First-principles data

At the GFN1-xTB (tight binding) level, boron nitride (space group P-6m2) (under uniaxial strain of -1.5% in the [1-100] direction) shows a lowest optical phonon frequency at Γ (imaginary shown as negative) of 11.25 cm^-1. According to r²SCAN+D3(BJ), copper metasilicate (space group Pmma) (under uniaxial strain of +3% in the [010] direction) (remark: not the ground state; doubtful) has a lowest optical phonon frequency at Γ (imaginary shown as negative) of 41.57 cm^-1. According to r2SCAN meta-GGA, Hg2Mg4Se2TeS3 (space group C2) has a lowest optical phonon frequency at Γ (imaginary shown as negative) of 18.75 cm^-1. According to GGA-PBEsol, MgHfN2 (space group R-3m) has a lowest optical phonon frequency at Γ (imaginary shown as negative) of 163.5 cm^-1, an isotropic average of the lattice thermal conductivity tensor at 300 K of 20.30 W/(m K), a lattice contribution to the thermal conductivity normal to the c axis at 300 K of 23.45 W/(m K), a lattice contribution to the c-axis thermal conductivity at 300 K of 14.01 W/(m K) and a mean phonon thermal conductivity κ_ph at 300 K, excluding phonon-isotope scattering of 20.69 W/(m K). At the r2SCAN meta-GGA level, CV2 (space group P-3m1) (+3.6% shear deformation between [0001] and [1-100]) shows a lowest optical phonon frequency at Γ (imaginary shown as negative) of 193.8 cm^-1. At the GGA-PBEsol level, HgPbSe (space group P3m1) (on the lattice of HgSnSe) (remark: doubtful: differences from other cells or methods may come from unequal k-meshes, smearings or other settings) shows a lowest optical phonon frequency at Γ (imaginary shown as negative) of 71.64 cm^-1. According to r2SCAN meta-GGA, ordered Ga0.4Al0.6As (space group Cm) (under uniaxial strain of -0.8% in the [100] direction) has a lowest optical phonon frequency at Γ (imaginary shown as negative) of 75.94 cm^-1. According to GGA-PBEsol, Be2Cd3Se2Te3 (space group R3m) has a lowest optical phonon frequency at Γ (imaginary shown as negative) of 20.50 cm^-1. At the DFT-LDA level, ordered Cd0.25Hg0.5Mg0.25Te (space group I-4) shows a lowest optical phonon frequency at Γ (imaginary shown as negative) of 21.08 cm^-1. According to GGA-PBEsol, ordered MgSe0.5Te0.5 (space group I-42d) (biaxially strained by +2.4% in the (001) plane, cell otherwise fixed) has a lowest optical phonon frequency at Γ (imaginary shown as negative) of 64.96 cm^-1, an average ε_∞ of 5.282, an isotropically averaged refractive index n(λ → ∞) of 2.298 and a n_e − n_o of -0.001. At the PET-OMAD-S (machine-learned potential) level, ordered SnS0.4Se0.6 (space group R-3m) shows a lowest optical phonon frequency at Γ (imaginary shown as negative) of 27.20 cm^-1. According to HSE06 hybrid DFT, AlGaSSe2 (space group Cc) has a lowest optical phonon frequency at Γ (imaginary shown as negative) of 67.41 cm^-1. At the HSE06 hybrid DFT level, alpha-SnS (space group Pnma) (-1.5% uniaxial strain along [010]) shows a lowest optical phonon frequency at Γ (imaginary shown as negative) of 38.02 cm^-1. At the PET-OMAD-S (machine-learned potential) level, Al7P2AsSb4 (space group R3m) shows a lowest optical phonon frequency at Γ (imaginary shown as negative) of 31.47 cm^-1, an isotropic average of the lattice thermal conductivity tensor at 300 K of 20.29 W/(m K), a lattice contribution to the thermal conductivity normal to the c axis at 300 K of 21.94 W/(m K), a lattice contribution to the c-axis thermal conductivity at 300 K of 16.99 W/(m K) and a mean phonon thermal conductivity κ_ph at 300 K, excluding phonon-isotope scattering of 20.52 W/(m K). At the DFT-LDA level, ordered In0.4Al0.6P0.2As0.8 (space group I-4m2) shows a lowest optical phonon frequency at Γ (imaginary shown as negative) of 48.41 cm^-1. According to GGA-PBEsol, PbSn2Si5 (space group P-42m) (under uniaxial strain of -0.75% in the [001] direction) has a lowest optical phonon frequency at Γ (imaginary shown as negative) of 50.50 cm^-1. At the rVV10 level, Nb2TiPtS8 (space group P3m1) (biaxially strained by +2.4% in the (0001) plane, cell otherwise fixed) shows a lowest optical phonon frequency at Γ (imaginary shown as negative) of 19.07 cm^-1. According to rVV10, AlSe (space group R-3m) has a lowest optical phonon frequency at Γ (imaginary shown as negative) of 64.01 cm^-1. At the SevenNet-l3i5 (machine-learned potential) level, CuLiSe (space group P-6m2) shows a lowest optical phonon frequency at Γ (imaginary shown as negative) of 52.94 cm^-1. According to r²SCAN+rVV10, TaZrTiSe6 (space group P3m1) has a lowest optical phonon frequency at Γ (imaginary shown as negative) of 21.52 cm^-1. At the r2SCAN meta-GGA level, ordered SrS0.25Se0.75 (space group P4/mmm) shows a lowest optical phonon frequency at Γ (imaginary shown as negative) of 52.26 cm^-1, an isotropic average of the lattice thermal conductivity tensor at 300 K of 9.119 W/(m K), a lattice contribution to the thermal conductivity normal to the c axis at 300 K of 9.953 W/(m K), a lattice contribution to the c-axis thermal conductivity at 300 K of 7.450 W/(m K) and a mean phonon thermal conductivity κ_ph at 300 K, excluding phonon-isotope scattering of 9.414 W/(m K). According to r2SCAN meta-GGA, ordered In0.25Ga0.75As0.5Sb0.5 (space group Amm2) (P = 4 GPa) has a lowest optical phonon frequency at Γ (imaginary shown as negative) of 36.83 cm^-1. According to PET-OMat-S (machine-learned potential), Al2GaP2N (space group Imm2) has a lowest optical phonon frequency at Γ (imaginary shown as negative) of 110.7 cm^-1. According to PET-MAD-S 1.6 (machine-learned potential), Sr3GeN3 (space group R-3) has a lowest optical phonon frequency at Γ (imaginary shown as negative) of 91.43 cm^-1, an isotropic average of the lattice thermal conductivity tensor at 300 K of 4.342 W/(m K), a lattice contribution to the thermal conductivity normal to the c axis at 300 K of 4.564 W/(m K), a lattice contribution to the c-axis thermal conductivity at 300 K of 3.899 W/(m K) and a mean phonon thermal conductivity κ_ph at 300 K, excluding phonon-isotope scattering of 4.359 W/(m K).